monoclinic zirconia (P21/c, monoclinic), Sn-on-Zr substitution (Sn_Zr), charge +1, spin 1/2, about C1 symmetry, nucleus: Zr with 7 O at 2.05 to 2.27 Å, 2.27 Å from the atom with the most spin by PBEsol on HSE06 geometries (remark: the isotropic part lacks core polarization) => b(⁹¹Zr) (axial hf coupling, A∥ = a + 2b) 0.31 MHz